Computed values

When the (21-30) surface of wurtzite CdTe (P63mc) (ending in CdTe over CdTe, from the bulk band edges) is calculated with r2SCAN+rVV10, the electron affinity (EA) is 4.27 eV. As measured, CdTe (F-43m) has an electron affinity of 4.5 eV (300 K).

We ran r2SCAN+rVV10 on Y(NO3)3 (100) (P2_1/c) (O termination above O and N, from the bulk band edges) and found that its electron affinity (EA) is 4.70 eV.

We ran HSE06 on TiS3 (10-1) (P2_1/m) (S termination above 2 S, from the bulk band edges) and found that its electron affinity (EA) is 4.62 eV.

When Co2V2O5(SeO3)2 (102) (P2_1/m) (O termination above O, 3 O, O4Se, Co2V2O2 and Se, from the bulk band edges) is calculated with r2SCAN+U, the electron affinity (EA) is 4.71 eV.

We ran HSE06 on SrNiF6 (10-10) (R-3m) (F (out of 3 F) termination above 2 F (out of 3 F) and SrNi, from the bulk band edges) and found that its electron affinity (EA) is 7.17 eV.

We ran HSE06 on the (001) surface of MgGeP2 (I-42d) (ending in half a plane of P over MgGe, from the bulk band edges) and found that its electron affinity (EA) is 3.80 eV.

We ran r2SCAN+U on the (001) surface of Co2(TeO3)F2 (Pnma) (ending in Te over 2 O (out of O2F2), 2 F (out of O2F2), O and 2 Co, from the bulk band edges) and found that its electron affinity (EA) is 2.61 eV.

We ran r²SCAN on Ag2GaAlS4 (110) (I-4) (S termination above AgGa, from the bulk band edges) and found that its electron affinity (EA) is 4.19 eV.

We ran r2SCAN+rVV10 on K3As (10-11) (P6_3/mmc) (K termination above 2 K, from the bulk band edges) and found that its electron affinity (EA) is 1.58 eV.

When Cu2CdGeSeS3 (010) (Cm) (half a layer of CuS termination above CdGeSeS, from the bulk band edges) is calculated with r²SCAN, the electron affinity (EA) is 5.07 eV.

When In2AlP3 (001) (I-4m2) (half a layer of In termination above P and In, from the bulk band edges) is calculated with HSE06, the electron affinity (EA) is 2.61 eV.

We ran HSE06 on Pb7SnTe8 (311) (Fm-3m) (2 Pb (out of Pb3Sn) termination above half a layer of Te, half a layer of Pb and 4 Te, from the bulk band edges) and found that its electron affinity (EA) is 3.33 eV.